At the DFT (LDA) level, a neutral Ge-on-Se antisite (site 1 of 3) in Ge6SSe3Te2 (P1) (36-atom cell, from the pure elements) (remark: doubtful: it includes the strain energy of another functional's geometry) shows an E_f of 1.57 eV. At the DFT-PBEsol level, a neutral vacant tellurium site (site 2 of 3) in Ti₅Te₈ (C2/m) (26-atom cell, Te-rich) shows an E_f of 2.79 eV. At the DFT-PBEsol level, a neutral vacant hydrogen site in a sheet of LaHI₂ (64-atom cell, from the pure elements) shows an E_f of 1.09 eV. At the MS0 level, a neutral vacant palladium site in Pd₂Zr (I4/mmm) (27-atom cell, Pd-rich) (remark: doubtful: it includes the strain energy of another functional's geometry) shows an E_f of 1.90 eV. According to BEEF-vdW, a neutral Ca-on-Pd antisite (next to 8 Ca and 6 Pd) in Ca5Pd4Au (P4/mmm) (40-atom cell, from the pure elements) (remark: doubtful: it includes the strain energy of another functional's geometry) has an E_f of 2.66 eV. According to DFT-r2SCAN, a neutral oxygen interstitial in AgPdSr₂ (P2₁/m) (32-atom cell, from the pure elements) has an E_f of -4.23 eV. At the DFT-r2SCAN level, a neutral vacant selenium site in TiAg₂MgSe₄ (I4̄) (32-atom cell, from the pure elements) shows an E_f of 3.06 eV. According to PET-MAD-S 1.6 (machine-learned potential), a neutral hydrogen interstitial in MoTiW₂S₈ (Pmm2) (24-atom cell, from the pure elements) (remark: doubtful: it includes the strain energy of another functional's geometry) has an E_f of 0.07 eV. At the DFT-PBEsol level, a neutral vacant platinum site (site 1 of 2) in Pt₃Nb (I4/mmm) (36-atom cell, Pt-rich) shows an E_f of 1.65 eV. At the DFT-HSE06 level, a neutral vacant oxygen site (6-fold site) in Ta₂EuO₆ (P4/mmm) (36-atom cell, from the pure elements) (remark: doubtful: it includes the strain energy of another functional's geometry) shows an E_f of 5.99 eV. According to DFT-PBEsol, a neutral N vacancy (site 2 of 3) in In6N5As (Cm) (36-atom cell, from the pure elements) has an E_f of 0.96 eV. At the DFT-HSE06 level, a neutral vacant nickel site in CuNiMo (P6̄m2) (36-atom cell, from the pure elements) (remark: doubtful: it includes the strain energy of another functional's geometry) shows an E_f of 2.22 eV.